Simulation summary

When a 2Si+1Ga-backed N dangling-bond trap near Si3N4 on polar-face GaN (1.3 Å into the amorphous Si3N4 from interface 1, the Ga face, (0001), of GaN against Si3N4, Fermi level at the VBM of GaN, against H2 molecules) is calculated with HISS (remark: one site in one model; not checked against measurements), the formation energy of the charge state +1 defect from the hydrogen-passivated site is 1.15 eV and the formation energy of the charge state -1 defect from the hydrogen-passivated site is 3.78 eV.
We ran HSE on a near-interface O dangling bond (one Ge back-bond) in the GeO2/Ge(110) system (d = 1.6 Å into a-GeO2 from interface 1, E_F − E_V(Ge) = 0, H2-molecule chemical potential) (remark: one site in one model; the defect moves or rebonds away from this site; its rebonding leaves an atom further out short of a bond; not checked against measurements) and found that its formation energy of the charge state 0 defect from the hydrogen-passivated site is 1.51 eV.